Computed values

Ca8Mg (space group I4/mmm) / r2SCAN / field gradient Vzz (Mg): -0.08 ×10²¹ V/m² / field gradient's asymmetry (Mg): 0.00 / quadrupole coupling size (Mg): 0.384 MHz / highest NQR line (Mg): 0.115 MHz
L12 LaPd3 (space group Pm-3m, No. 221) / r2SCAN / states at the Fermi level per eV per atom of its element (La 5d): 0.31 / states at the Fermi level per eV per atom of its element (La 4f): 0.027 / states at the Fermi level per eV per atom of its element (Pd 4d): 0.049